First-principles data

When manganese chromite (MnCr2O4) (Fd-3m, no. 227) is calculated with r2SCAN, by a search for non-collinear orders, the total magnetic moment allowing for noncollinear order is 0.20 μB per formula unit.

When CaVO2 (R-3m, no. 166) is calculated with r2SCAN+U, by a search for non-collinear orders, the total magnetic moment allowing for noncollinear order is 0.00 μB per formula unit.